{"compound": "K4NiP2S8", "space_group": "P-1, no. 2", "method": "DFT (r2SCAN)", "remark": "without LO-TO splitting", "highest zone-center phonon [cm⁻¹]": 593}
{"compound": "CaZrB4", "space_group": "P6/mmm, no. 191", "method": "DFT (r2SCAN)", "formation energy [eV per atom]": -0.65}
{"compound": "Cd8SeTe7", "space_group": "P-4m2, no. 115", "method": "PBEsol+D3(BJ)", "calculated smallest direct gap [eV]": 0.632}
{"compound": "HfNbMoN3", "space_group": "P312, no. 149", "method": "DFT (r2SCAN)", "calculated band gap [eV]": 0.00}
{"compound": "LaIn4AgS8", "space_group": "R3m, no. 160", "method": "hybrid DFT (HSE06)", "formation energy [eV per atom]": -0.89}
{"compound": "GaAlBAs3", "space_group": "Imm2, no. 44", "method": "HSEsol", "calculated band gap [eV]": 1.30}
{"compound": "Ta6CN2", "space_group": "P312", "method": "hybrid DFT (HSE06)", "lowest optical phonon at the zone centre (negative if imaginary) [cm⁻¹]": 127.6}
{"compound": "TiMo2Mn", "space_group": "F-43m", "method": "MACE-MPA-0 (machine-learned potential)", "formation energy [eV per atom]": -0.13}
{"compound": "MgPb2SnSe4", "space_group": "C2/m, no. 12", "system": "P = 2 GPa", "method": "hybrid DFT (HSE06)", "volume [Å³ per atom]": 25.8}
{"compound": "Hf3VC4", "space_group": "Pmmm", "system": "on the lattice of Hf3TaC4", "method": "DFT (r2SCAN)", "mean distance to the nearest neighbour [Å]": 2.262, "mean distance from the V site to its 6 nearest neighbours [Å]": 2.253}
{"compound": "KScTe2", "space_group": "P-3m1, no. 164", "method": "MS2", "volume [Å³ per atom]": 32.7}
{"compound": "LaNi2P2", "space_group": "I4/mmm, no. 139", "system": "+2% biaxial (001) strain at constant perpendicular cell length", "method": "DFT (r2SCAN)", "resistivity times mean free path, ρλ (along c) [10⁻¹⁶ Ω m²]": 13.10, "energy relative to the unstrained cell [meV/atom]": 11.91, "mean in-plane stress, positive in tension [GPa]": 5.790}
{"compound": "RbHgScF6", "space_group": "P312", "system": "-1.2% uniaxial strain along [11-20]", "method": "DFT (r2SCAN)", "calculated smallest direct gap [eV]": 4.018}
{"compound": "Lu2Hf2O5Se2", "space_group": "I4/mmm", "method": "DFT (r2SCAN)", "formation energy [eV per atom]": -3.24}
{"compound": "Sr2SnO4", "space_group": "Cmce", "system": "-3% biaxial strain in the (100) plane, other dimensions held", "method": "rigid-ion Morse (force field)", "remark": "doubtful", "lowest optical phonon at the zone centre (negative if imaginary) [cm⁻¹]": 92.73}
{"compound": "ZnMgO2", "space_group": "Pmmn", "method": "MS-PBEl", "volume [Å³ per atom]": 9.8}
{"compound": "La2Pt2Mg", "space_group": "Immm, no. 71", "method": "SevenNet-0 (machine-learned potential)", "remark": "doubtful: it relaxed to a cell whose proportions differ from the given one's by over 8%; without LO-TO splitting", "highest zone-center phonon [cm⁻¹]": 232}
{"compound": "IrPtGe", "space_group": "P-62m", "method": "DFT (PBEsol)", "bulk modulus [GPa]": 238}
{"compound": "indium orthoniobate (InNbO4)", "space_group": "Pnc2, no. 30", "system": "-1.2% biaxial strain parallel to (001)", "method": "DFT (r2SCAN)", "lowest optical phonon at the zone centre (negative if imaginary) [cm⁻¹]": 129.3, "mean electronic relative permittivity": 4.785, "long-wavelength refractive index (mean over directions)": 2.187}
{"compound": "Rb2AsOF5", "space_group": "I4mm", "method": "DFT (r2SCAN)", "formation energy [eV per atom]": -2.55}
{"compound": "PdNi2AgSn2", "space_group": "Cmmm, no. 65", "system": "+2.4% biaxial strain parallel to (100)", "method": "optB88-vdW", "remark": "without LO-TO splitting", "highest zone-center phonon [cm⁻¹]": 219}
{"compound": "Pd3HfSe5", "space_group": "R3, no. 146", "method": "DFT (r2SCAN)", "lowest optical phonon at the zone centre (negative if imaginary) [cm⁻¹]": 63.90}
{"compound": "Zr4InAl", "space_group": "P-6m2, no. 187", "method": "hybrid DFT (HSE06)", "density of states within about 0.2 eV of the Fermi level [states/eV per atom]": 0.794}
{"compound": "BaCaAgAu2", "space_group": "I-4m2", "method": "PET-OMAD-S (machine-learned potential)", "remark": "without LO-TO splitting", "highest zone-center phonon [cm⁻¹]": 189}